Calculated properties

DD-PBE0 on HSE06 geometries predicts that La on Zr's site next to interstitial H in HfZrO4 in Pc (polar orthorhombic phase, Hf and Zr in alternate (001) planes, charge -1, spin 1/2, about C1 symmetry) (remark: this charge is never the stable one) has a total spin-up minus spin-down population of the H atoms of 0.01 electrons, a total spin-up minus spin-down population of the Hf atoms of 0.11 electrons, a total spin-up minus spin-down population of the La atoms of 0.00 electrons, a total spin-up minus spin-down population of the O atoms of 0.30 electrons and a total spin-up minus spin-down population of the Zr atoms of 0.58 electrons.

HISS gives Cu replacing B in cubic boron arsenide in #216 (total spin moment of 1 μB in the -1 charge state and 0 μB in the -2 charge state) (remark: such values missed their lab check) an energy released on relaxing charge state -1 from the equilibrium geometry of charge state -2 to its own of 0.13 eV, a Huang–Rhys factor S for relaxation in charge state -1 from the geometry of charge state -2 of 5.2, an effective phonon energy ħΩ in charge state -1, along the -1/-2 configuration coordinate of 24 meV, an energy released on relaxing charge state -2 from the equilibrium geometry of charge state -1 to its own of 0.12 eV, a Huang–Rhys factor S for relaxation in charge state -2 from the geometry of charge state -1 of 5.1 and an effective phonon energy ħΩ in charge state -2, along the -1/-2 configuration coordinate of 24 meV.

HSE06 ΔSCF on r2SCAN+rVV10 geometries gives a C atom (in C4H12HfN2; bonded to 3 H and N; one of 4 alike) of the adsorbed product of the step Hf(NMe2)3* → Hf(NMe2)2* + NMe2* (earlier: Hf(NMe2)4 dissociates at its bond to NMe2) on clean anatase TiO₂(101) (surface concentration Γ = 0.86 nm⁻²) (remark: its lab check passed, but had no case like this; the product may have lower forms) an EB(C 1s) (adsorbate-free surface E_vac = 0, calibrated to one experimental line) of 290.56 eV.

LDA gives polar orthorhombic (Pca21) HfO2 with Sc on 9.38% of the cation sites and P on 9.38% of the cation sites (stress-free, one quasi-random Hf26Sc3P3O64 cell, uniform polarization reversal with oxygen crossing the cation planes, through Pbcm) (remark: not checked against measurements) an energy barrier to polarisation reversal, ΔEb of 144.6 meV per formula unit, a ΔE(reversed − initial), same dopant site occupancy of -1.4 meV per formula unit and a Psp (half the switching charge along c) of 75.9 μC cm⁻².

r2SCAN + one-dimensional multiphonon theory with HSE06 coupling gives As replacing O in bixbyite indium oxide (total magnetic moment 0 μB for q = +3 and 1 μB for q = +2, metastable configuration at q = +3) (remark: it has rearranged away from the named sites; a lower electronic state was found; one charge is never the lowest (negative U); one vibration describes it poorly; from an extrapolated curve; other routes probably dominate; such values missed their lab check badly, and real capture can be far faster) a σn (direct multiphonon, 300 K, q = +3) of 3.6e-21 cm².

RPBE ΔSCF on r2SCAN+rVV10 geometries predicts that a surface Pt atom (bonded to 9 Pt, and to Cl of the adsorbate; level with the adsorbate-free surface's top heavy atom; one of 4 alike) beside the adsorbed product of the step AlCl3 → AlCl2* + Cl* on pristine platinum (111) substrate (surface concentration Γ = 0.94 nm⁻²) (remark: its lab check passed, but had no case like this; the program warned about the relaxation's electronic state; the product may have lower forms) has a Pt 4f7/2 core-level binding energy relative to EF (calibrated against one experimental peak) of 70.92 eV and a binding energy offset of the platinum 4f7/2 photoemission peak from the substrate's own peak of -0.14 eV.

r2SCAN gives the recoil ejection of WCl from the surface of (110) surface of tungsten, initially bare, with 7.1 chlorine atoms added per square nanometer (outward kick normal to the surface on all of WCl including shared ligands, 10 W-W, 1 W-Cl, 2 Cl-W bonds to the surface, W 1.93 Å below the highest atom, A = 0.85 nm², T = 0 K) (remark: this method missed its lab check on differences between elements' cohesive energies) a single-point removal energy of neutral WCl with no geometry optimization of 10.36 eV.

r2SCAN+rVV10//rev-vdW-DF2 predicts that CH₃NCH₂ on Si-precovered (11.8 nm⁻²), Si-terminated TaSi₂(101̄2) (surface cell area 1.53 nm²) (remark: the same calculation in rev-vdW-DF2 missed its lab check on clean surfaces) has an E_ads (negative if bound) of -2.40 eV and an E_ads − E_ads(clean surface), positive if weaker of -0.31 eV.

PBEsol predicts that an isolated Al adatom at the B-type step (triangular microfacet) on Ag(111) (remark: the same calculation in r2SCAN+rVV10 missed its lab check on metal adatoms; the adatom is metastable, as it's lower once it enters or rearranges the surface) has an E_ads(step foot) relative to the gas-phase atom (negative = exothermic) of -3.873 eV.

PBE0-D3(BJ)//ωB97X-D3(BJ) gives the reactant complex of the gas-phase abstraction Ru(Me-amd)2(CO)2 + OH → Ru(CH3NC(CH3)NCH2)(Me-amd)(CO)2 + H2O (doublet; Me-amd: N,N'-dimethylacetamidinate) (remark: not checked against measurements) a H(298 K) − ΣH(free reactants, 298 K) of -36.1 kJ/mol.

PW6B95-D3(BJ)//ωB97X-D3(BJ) predicts that the gas-phase abstraction SiH(N(CH3)2)3 + H → SiH(N(CH2)(CH3))(N(CH3)2)2 + H2 (remark: the same calculation in ωB97M-V missed its lab check on activation energies) has an enthalpic barrier at 298 K from infinitely separated reactants along the doublet reaction path of -0.4 kJ/mol.

HSE06-D3(BJ)//r2SCAN+rVV10 with a ωB97M-V cluster correction predicts that the etch step (*Si)(*SiH)2Si• + PF5(g) → (*Si)(*SiH)2SiF + PF4(g) (the dangling bond taking F from PF5) on Si(110) with a single hydrogen atom chemisorbed on each first-layer silicon atom (1.25 nm² surface cell) (remark: not checked against measurements) has a reactant adsorption energy (negative if bound) of -0.08 eV, a ΔE_rxn with reactants and products at infinite separation of -0.21 eV, a relative energy of the adsorbed product state (separated reactants = 0) of -0.48 eV and a desorption energy of the gas-phase product of 0.28 eV.

r2SCAN predicts that an In atom (bonded to 6 O; 3.92 Å from the defect) at an O vacancy holding one H (charge +1; as H on metal; the missing O was bonded to 2 In, 1 Ga and 1 Zn; nearest metals Ga at 1.9 Å, In at 2.3 Å, Zn at 2.5 Å, In at 2.7 Å and In at 3.9 Å) in In-Ga-Zn oxide (amorphous, 4:1:1 metal atomic ratio) (remark: not checked against measurements; a learned potential made the glass; without the cell's charged background, about 0.2 eV higher per unit of positive charge; with the core hole its sign may differ) has an initial-state contribution to the In 1s binding energy shift from the average over In atoms in the defect-free film of 0.15 eV and an In 1s binding energy shift in the initial-state approximation, relative to the same atom without the defect of 0.09 eV.

transition-state theory with Eckart tunneling on PBE0-D3(BJ)//ωB97X-D3(BJ) gives W(OH)₂F₄ + H₂O → W(OH)₃F₃ + HF (gas-phase protonolysis) (remark: the same calculation in ωB97M-V missed its lab check on rates) a log₁₀ of the rate coefficient in cm³ molecule⁻¹ s⁻¹ at 100 °C in the high-pressure limit of -22.9, a log₁₀ of the rate coefficient in cm³ molecule⁻¹ s⁻¹ at 200 °C in the high-pressure limit of -21.3, a log₁₀ of the rate coefficient in cm³ molecule⁻¹ s⁻¹ at 300 °C in the high-pressure limit of -20.2 and a log₁₀ of the rate coefficient in cm³ molecule⁻¹ s⁻¹ at 400 °C in the high-pressure limit of -19.4.

HISS gives a Si vacancy with added 3 H near the interface of nitrided SiO2 on 4H-SiC(11-20) (2.2 Å deep in the 4H-SiC, measured from interface 1) (remark: one site in one model; a broken-symmetry spin state; not checked against measurements) a binding energy of 3 H relative to free atoms (positive = bound), in charge state -1 before and after of 12.85 eV.

B3LYP-D4/C-PCM predicts that the intermediate in the aqueous cleavage of the Si-Br bond of Si(SiH3)3-Br (a cluster model of silicon after a halogen's etch) by acid hydrolysis with H3O⁺ (2 further explicit waters, etchant at 1 mol/L, associative path; at this point: adduct) has a Si–Br distance to the leaving group of 2.557 Å, a silicon–oxygen distance in the new bond of 2.211 Å and an angle of the new bond relative to the bond to the leaving group of 177 degrees.

transition-state theory on HSE06-D3(BJ)//r2SCAN+rVV10 predicts that the reaction AsH2C(CH3)3(g) → AsHC(CH3)3* + H* (dissociative adsorption) at the two atoms of one dimer (bare As and bare As) on clean InAs(001)-β2(2×4) (the dimer is a top one, 2.96 nm² cell) (remark: r2SCAN+rVV10 missed its lab check on barriers; the adsorbed state is at another site) has a lg(k/s⁻¹), adsorbed state → TS, at 400 °C of 1.6, a lg(k/s⁻¹), adsorbed state → TS, at 550 °C of 3.7 and a lg(k/s⁻¹), adsorbed state → TS, at 700 °C of 5.2.

PW6B95-D3(BJ)//ωB97X-D3(BJ) predicts that the gas-phase protolysis WO(OH)F3 + H2O → WO(OH)2F2 + HF (remark: the same calculation in ωB97M-V missed its lab check on activation energies; the saddle lies below the separated products) has a ΔH‡(298 K) relative to separated reactants on the singlet surface of 4.3 kJ/mol.

HSE06 on r2SCAN geometries gives an O atom (bonded to 4 In; 3.53 Å from the defect) at interstitial H (charge +1; as a hydroxyl; nearest metals Zn at 2.4 Å, In at 2.7 Å, In at 2.8 Å, In at 3.0 Å and In at 3.5 Å) in amorphous In-Zn-O with In:Zn = 5:1 (remark: such values missed their lab check; a learned potential made the glass) a NQCC C_Q for ¹⁷O of 3.64 MHz.

RPBE on rescaled rev-vdW-DF2 geometries gives Nb replacing one Rh atom at a depth of 0.5 Å in Si-terminated RhSi(011) (MnP structure) (lattice parameters b < a < c) (remark: the same calculation in rev-vdW-DF2 missed its lab check on pure metals) a substitution energy E_sub (Nb on the Rh site, elemental solid reference states) of 1.85 eV and an E_segr from a like site at 3.3 Å depth to this site (negative if exothermic) of 0.21 eV.

HSE06 gives substitutional Al on the Hf site in the TiN(001)/m-HfO₂(010)/TiN(001) MIM stack, O-rich by 7.5 per nm² (interface 1, m-HfO₂ side, 8.5 Å from the electrode's surface plane, site bonded to 7 O, 9.4×10¹³ /cm²) (remark: one site in one model; far spins add noise; a hybrid's energy for a metal is a doubtful reference; not checked against measurements) a formation energy at the electrode's Fermi level, against fcc Al and hcp Hf of 2.75 eV.

HSEsol predicts that Sc replacing Y in cubic yttrium oxide in #206 (lowest-energy structure taken separately for each charge) (remark: not checked against measurements) has a (0/−) charge transition level above the VBM of 5.49 eV, a pressure coefficient of ε(0/-1) − EV of 19 meV/GPa and a d[EC − ε(0/-1)]/dP of 7 meV/GPa.

rev-vdW-DF2 on r2SCAN+rVV10 geometries predicts that one He atom in H-containing amorphous SiOCN (11 at.% H, simulated as Si₄₀O₄₀N₁₈C₁₀H₁₄) (at one cell's bottleneck, in a ring of 8 Si, 2 C, 1 N and 5 O atoms, centred 2.14 Å from the nearest atom of the undisturbed glass, closest contact He to H 2.19 Å) (remark: not checked against measurements; the glass is a bond-switching model) has a permeation energy barrier ΔE_perm (top of the easiest pathway through the glass, with the free gas as zero) of 0.33 eV and a diffusion barrier (highest point on the lowest-barrier path through the glass, relative to the lowest-energy site) of 0.39 eV.

HSE06-D3(BJ)//r2SCAN+rVV10 with a ωB97M-V cluster correction gives the etch step (*Ge)2(*GeF)GeF + H2O(g) → (*Ge)2GeF(OH) + *GeHF (H2O breaking the Ge-Ge dimer bond) on fluorine-passivated Ge(100)-2×1 surface with one fluorine atom on each dimer atom (1.28 nm² surface cell) (remark: r2SCAN+rVV10 missed its lab check on barriers) an activation energy Ea with respect to the adsorbed reactant state of 0.98 eV, a TS energy relative to isolated reactants of 0.29 eV and an Ea,rev of 1.07 eV.

PBEsol predicts that randomly distributed substitutional Sn on Ru sites in hexagonal ruthenium in #194 (N_defects/N_sites = 12.0/100) has an atomic RMSD from ideal lattice sites of 0.10 Å and a largest eigenvalue of the strain tensor relative to the volume-matched perfect crystal, in any cell, accurate to within 2 points of 0.9 %.

r2SCAN+rVV10 predicts that Mg in place of Al paired with O in place of N at the 180° domain wall on (10-10) in wurtzite AlN (the zigzag inversion boundary IDB*, charge 0, defect at (0.333, 0.667, 0) and (-0.333, 0.333, 0) of the non-polar parent's cell, one defect per 185 Å² of wall) has a smallest Mg bond length, most stable domain-wall configuration of 1.98 Å, a Bader partial charge of the magnesium atom at its most favorable site at the domain wall of 1.70 e, a smallest O bond length, most stable domain-wall configuration of 1.86 Å, a Bader partial charge of the oxygen atom at its most favorable site at the domain wall of -1.78 e, a minimum Mg bond length in the lower-energy domain of 1.99 Å and a Bader atomic charge of Mg in the domain where it is most stable of 1.70 e.

binary-encounter-Bethe (BEB) theory on G0W0 levels//ωB97X-D3(BJ) gives gaseous Ge(OH)(dmamp) (name: (1-dimethylamino-2-methyl-2-propoxo)(hydroxo)germanium) (remark: this method missed its lab check) a maximum total electron-impact ionization cross section of 27.1 Å².

HSE06 ΔSCF on r2SCAN geometries predicts that a complex of P replacing Si and the Zr vacancy in tetragonal zirconium silicate in #141 (charge -3, atom: O with 1 P at 1.50 Å and 1 Zr at 2.10 Å, 1.5 Å from the defect) (remark: such values missed their lab check) has a binding-energy shift of the O 1s photoemission peak from its position in the defect-free material of -0.56 eV.

rev-vdW-DF2 gives CH3OH adsorbed on Ir(111) precovered with 7.8 CO per nm² (1.03 nm² cell) (remark: the layer rearranges into a higher form than its reference, and a lower one may exist) a shortest adsorbate-to-substrate O–Ir bond distance of 2.31 Å, a length of the longest C-H bond within the adsorbed species of 1.10 Å, a d(C–O) in the adsorbate of 1.45 Å and a d(O–H) in the adsorbate of 0.98 Å.

RPBE predicts that Ta diffusion along the coincidence interface of Ru(0001) with Ta-terminated WC-type TaN(0001) (16:13 coincidence cell, rotation angle 13.9°, TaN strained by 2.2% and 2.2%) (remark: the same calculation in r2SCAN missed its lab check; an idealized interface; metastable, as the host can rebuild around the defect) has a migration energy of the substitutional tantalum–ruthenium vacancy complex along [21̄1̄0] of 2.35 eV and a migration energy of the substitutional tantalum–ruthenium vacancy complex along [011̄0] of 2.35 eV.

r2SCAN-D4/SMD//B3LYP-D4 gives the aqueous oxidation of the Si-P bond of Si(OH)3-PH2 (a cluster model of phosphorus-doped silicon) by HO2⁻ (1 M etchant, +3 explicit H2O, multi-step oxidation) (remark: this method missed its lab check; the change with temperature is unreliable) a log10 of the per-bond transition state theory rate in s⁻¹ at 80 °C in 1 M etchant of 6.4.

r2SCAN+rVV10 predicts that the reaction SH* → S* + H* (decomposition of an adsorbed fragment; the group's H moves to a surface As atom that is bonded to its site) at two bonded surface atoms (Ga-SH and As-H) on otherwise clean (110)-oriented GaAs surface (1.35 nm² surface cell) (remark: this method missed its lab check on barriers) has a forward reaction barrier, Ea,fwd of 1.92 eV and an Ea,rev of 0.67 eV.